Computed values

We ran LDA on Pb₂MgS₃ (lead magnesium sulfide) (#139) and found that its electron effective mass is 0.27 mₑ. When intermetallic CoPd₃ (#129) (on the lattice of CoNi3) is calculated with HSE06, the magnetization M is 0.75 μB/atom. In the lab, unstrained CoPd3 (phase not stated) shows a saturation moment per atom of 0.85 μB (extrapolated to 0 K and infinite field, magnetic induction). We ran CHGNet 0.3.0 (machine-learned potential) on intermetallic Pt₂CoRu₅Al₈ (#139) (+1% biaxial strain in the (100) plane) and found that its volume per atom is 13.7 Å3/atom. When HfTiIr4Zn2 (I-4m2) is calculated with PET-OMat-S (machine-learned potential), the volume per atom is 15.1 Å3/atom. When LiICl₂ (#194) is calculated with PBEsol, the electron effective mass is 0.50 mₑ. We ran r²SCAN on Au7AgCuSn3 (Imm2) (-1.2% uniaxial strain along [010]) and found that its maximum first-shell bond length around copper is 2.970 Å and its mean transverse strain ε_trans is 0.521 %. When Cd₂SiO₄ (#139) (on the lattice of Ca2SiO4) is calculated with PBEsol, the VRH shear modulus G is 71.10 GPa, the Hill-averaged Young's modulus is 189.5 GPa, the single-crystal elastic constant C11 is 253.1 GPa, the single-crystal elastic constant C12 is 132.3 GPa and the single-crystal elastic constant C13 is 162.2 GPa. When K₂NaAg₃C₆ (potassium sodium silver carbide) (#12) is calculated with HSE06, the average nearest-neighbor distance at the 8-coordinate Na site is 2.917 Å. We ran r²SCAN on intermetallic RuNi₅ (#38) (+3.6% biaxial strain in the (010) plane, other dimensions held) and found that its density of states N(E) averaged over approximately EF ± 0.2 eV is 1.210 states/eV per atom, its spin polarization near the Fermi level is -58.03 % and its maximum site-projected spin moment is 1.174 Bohr magnetons. We ran r²SCAN on KSnAs (potassium tin arsenide) (#186) (+1% biaxial strain in the (10-10) plane) and found that its electron effective mass is 0.11 mₑ. When Ca₂CdPt₄Ge₃ (calcium cadmium platinum germanide) (#115) is calculated with MACE-MPA-0 (machine-learned potential), the min. optical phonon freq. at Γ (imag. as negative) is 34.57 cm⁻¹. When Zn₂SnTe₄ (zinc tin telluride) (#121) is calculated with LDA, the heat of formation is -0.17 eV atom⁻¹.